First-principles data

The reaction O(surface) + 2 HF(g) → 2 F(surface) + H2O(g) on initially bare rutile SnO2(110), after replacing 7.0 O per nm² by 2 F each (1.29 nm² cell) was studied in RPA@PBEsol//r2SCAN+rVV10 (remark: not checked against measurements; a rebuilt layer, which a real surface needn't reach; sensitive to the slab's thickness), where its ΔEr averaged over coverage from 0 to this value equals -1.04 eV.

The reaction O(surface) + 2 HF(g) → 2 F(surface) + H2O(g) on initially bare hexagonal La2O3(0001), after replacing 7.5 O per nm² by 2 F each (1.20 nm² cell) was studied in rev-vdW-DF2//r2SCAN+rVV10 (remark: not checked against measurements; a rebuilt layer, which a real surface needn't reach), where its ΔEr averaged over coverage from 0 to this value equals -3.15 eV and its mean energy of reaction for raising the coverage from 5.8 per nm² to this value equals -3.29 eV.

The reaction O(surface) + Br2(g) → 2 Br(surface) + 1/2 O2(g) on initially pristine α-Al2O3(1-102) after substitution of 2 Br for each of 0.8 O atoms per nm² (1.22 nm^2 surface supercell) was studied in RPBE//r2SCAN+rVV10 (remark: not checked against measurements), where its ΔEr averaged over coverage from 0 to this value equals 0.76 eV.

Within RPBE//r2SCAN+rVV10, the reaction N(g) → N(surface) on clean Ru(10-10) surface after uptake of 1.1 N atoms/nm² (0.92 nm^2 surface supercell) (remark: r2SCAN+rVV10 missed its lab check; r2SCAN+rVV10's magnetism here may be an artefact) is found to have a ΔEr averaged over coverage from 0 to this value of -5.35 eV.